When the (10-10) surface plane of Fe2Co3Ga in P-3m1 (slab thickness = 6.9 Å) is calculated with r2SCAN+rVV10, the net moment is 1.76 μB/atom.
We ran DFT-PBEsol on La3PSe2 in C2/m and found that its bulk modulus is 77 GPa.
When the (100) surface of Zr2Co2Au in P4/mbm (10.3 Å film) is calculated with hybrid DFT (HSE06), the theoretical band gap is 0.00 eV.
When a substitutional Hg impurity at the In site (Hg_In) in CaInCl3 in Cmcm (site fraction 1/6) is calculated with rVV10, the net spin moment of the cell is 1 μB and the largest spin moment on one atom is 0.442 μB.
We ran hybrid DFT (HSE06) on the (0001) surface plane of Rh3Pt in P63/mmc (slab thickness = 4.4 Å) and found that its theoretical band gap is 0.00 eV.
We ran DFT-PBEsol on Rh2PdZn3 in P4/mmm and found that its elastic constant C33 is 254.6 GPa, its elastic constant C44 is 107.3 GPa, its Poisson's ratio (Hill average) is 0.319, its longitudinal speed of sound in a polycrystal is 5.256 km/s, its transverse speed of sound in a polycrystal is 2.708 km/s and its elastic Debye temperature is 381.1 K.
When Hf2ZrC2N in P3m1 is calculated with DFT-PBEsol, the energy of formation is -1.34 eV/atom.
We ran DFT-PBEsol on Ta8CuN9 in R3m (two solute atoms near each other) and found that its density of states within about 0.4 eV of the Fermi level is 0.256 states/eV per atom and its interaction energy of the pair (negative for attraction) is -0.931 eV.
When the (001) surface plane of LaFeF6 in Fm-3m (slab thickness = 4.3 Å) is calculated with hybrid DFT (HSE06), the ionization energy is 8.19 eV.
When neutral Nb on the Zr site (Nb_Zr) in Zr2TaNbTe8 in P-3m1 (36-atom supercell, referenced to the pure elements) is calculated with r2SCAN+D3(BJ), the defect formation energy is 1.69 eV.
When LaNi2Ga in P63/mmc is calculated with DFT-PBEsol, the lowest optical phonon at the zone centre (negative if imaginary) is 49.11 cm⁻¹.
We ran rVV10 on a 2D sheet of BiSb5SeTe8 in Cm (2 layers thick) and found that its hole mass (harmonic mean over directions) is 0.213 m_e.